Computed values

1. ordered Hf<sub>0.5</sub>Ti<sub>0.5</sub>O<sub>2</sub> (space group P2<sub>1</sub>, No. 4): PBEsol V/N 10.1 Å³ per atom